hexagonal lanthanum sesquioxide in P-3m1, H on the O site (HO) (4-fold site), 1 out of 27 by LC-ωPBE (remark: doubtful) => total spin moment ms of the cell 1 μ_B